Simulation summary

clean α-Al2O3(0001) slab, Al atom (bonded to 3 N, and to 3 O of the surface) of intact adsorbed Al(NMe2)3, surface coverage 0.73 nm⁻² / HSE06 ΔSCF on r²SCAN+rVV10 geometries (remark: not checked against measurements; partly dissociated, with a bond stretched by over 18%) / core-level Al 2p3/2 binding-energy shift (relative to Al bonded to 3 N in gaseous Al(NMe2)3) 1.09 eV
Ru(0001), with a full layer of H in fcc hollows, Al atom (bonded to C and 2 Cl, and to Ru of the surface) of intact adsorbed AlMeCl2, coverage 0.99 per nm² / RPBE ΔSCF on r²SCAN+rVV10 geometries (remark: not checked against measurements) / core-level Al 2p3/2 binding-energy shift (relative to Al bonded to C and 2 Cl in gaseous AlMeCl2, after adding the adsorbate-free surface's work function) -3.32 eV
(0001) surface of AlN with three fluorine atoms for every four outermost aluminum atoms, surface Al atom (bonded to 3 N and F; 1.8 Å below the adsorbate-free surface's top heavy atom) beside reacted SiH2Cl2 (split into ClH2Si (on Al and F) and Cl (on Al)), surface coverage 1.00 nm⁻² / r²SCAN ΔSCF on r²SCAN+rVV10 geometries (remark: its lab check passed, but had no case like this; the slab has an unscreened polarization field; the slab's own field lowers the top's lines by roughly 0.55 eV against the substrate's; other products may be lower) / core-level Al 2p3/2 binding-energy shift (relative to the substrate's own line) 0.86 eV / initial-state part of the Al 2p3/2 shift (relative to the substrate's own line) 0.60 eV